1. Pb2VTcO6 (space group P4/mbm, No. 127): HSE06 E_g (HSE06) 1.85 eV